Q: What does r2SCAN give for CaIn2SnSb4 in I-4?
A: The volumetric mass density is 4.83 g/cm³ and the energy relative to competing phases is 130 meV/atom.